formula	functional	remark	migration energy of the substitutional chromium–gold vacancy complex [eV]
Cr diffusion in bulk fcc Au	RPBE	the same calculation in r2SCAN missed its lab check	0.80